Simulation summary

Crystal, Symmetry, System, Functional, Remark, Result
Si(100)-(2×1):H with one H bonded to each Si of every dimer, -, "band of the bend of SiH bonded to three Si (4 modes per cell) at the reacting site before the step Si-H* + MoO2Cl2 → Si-MoO2Cl* + HCl, cell area 1.2 nm²", rev-vdW-DF2, -, intensity-weighted mean harmonic frequency 592 1/cm
orthorhombic ZrSi2 (zirconium disilicide), Cmcm, "chemical (antisite) disorder, chemical long-range order 0.89 on a scale from 0 for random to 1 for ordered", DFT (PBEsol), -, minimum interatomic distance r_min for Zr-Zr pairs 2.77 Å; shortest Zr–Si distance 2.53 Å; minimum interatomic distance r_min for Si-Si pairs 2.31 Å
gas-phase dissociative ionization e⁻ + MoCl4(PMe3) → MoCl3(PMe3)⁺ + Cl + 2 e⁻, -, -, PBE0-D3(BJ)//ωB97X-D3(BJ), not checked against measurements, thermochemical onset at 0 K 9.87 eV
[NbOF3(OH)(H2O)]⁻ = [NbOF3(OH)2]²⁻ + H⁺ (aqueous), -, -, r2SCAN-D4/SMD//B3LYP-D4 with 12 explicit outer waters, the same calculation in ωB97M-V/SMD missed its lab check; the method's mean absolute error on like measurements is 2.6 log units, pK_a at 25 °C 4.7
the reaction CH3C(C)C(CH2)CH3* + O* → CH3C(CH2)C(C)CH2* + OH* on Ru(10-15), -, -, harmonic transition-state theory on optB88-vdW//rev-vdW-DF2, the same calculation in rev-vdW-DF2 missed its lab check on barriers, "log10 of the site-normalized forward rate constant in s⁻¹ at unit coverages, 200 °C -0.1; log10 of the site-normalized forward rate constant in s⁻¹ at unit coverages, 300 °C 2.2; log10 of the site-normalized forward rate constant in s⁻¹ at unit coverages, 400 °C 3.8; log10 of the reverse rate constant in s⁻¹ at 300 °C, per site at unit coverages 1.6"
a shorted capacitor of tetragonal (P4mm) BaTiO3 (001) between Rh-ended RhAl(001) electrodes, -, "16 cation planes thick, ending in TiO2 below and BaO above, CsCl-type RhAl strained to fit the film, abrupt single-domain model, polarized toward the top interface, planes counted from the interface that the polarization points away from", r2SCAN+rVV10, not checked against measurements; the electrode is strained by up to 5.7%, average atoms-in-molecules (AIM) charge per cation in cation layer 1 2.17 e; average atoms-in-molecules (AIM) charge per cation in cation layer 2 1.57 e; average atoms-in-molecules (AIM) charge per cation in cation layer 3 2.28 e; average atoms-in-molecules (AIM) charge per cation in cation layer 4 1.56 e; average atoms-in-molecules (AIM) charge per cation in cation layer 5 2.29 e; average atoms-in-molecules (AIM) charge per cation in cation layer 6 1.56 e
dissociative electron attachment to gas-phase PtBr4 yielding Br⁻ and PtBr3, -, -, r2SCAN-D4//ωB97X-D3(BJ), not checked against measurements; a ground state's spin is unsure, thermochemical onset at 0 K -1.41 eV
gaseous Ru(acac), -, name: (acetylacetonato)ruthenium, binary-encounter-Bethe (BEB) theory on Hartree-Fock orbitals with an ωB97M-V threshold, not checked against measurements; Hartree-Fock's electronic state may differ from DFT's; a ground state's spin is unsure, Maxwellian electron-impact ionization rate coefficient at Te = 2 eV 1.2e-15 m³/s; Maxwellian electron-impact ionization rate coefficient at Te = 3 eV 6.5e-15 m³/s; Maxwellian electron-impact ionization rate coefficient at Te = 5 eV 3.3e-14 m³/s; Maxwellian electron-impact ionization rate coefficient at Te = 10 eV 1.5e-13 m³/s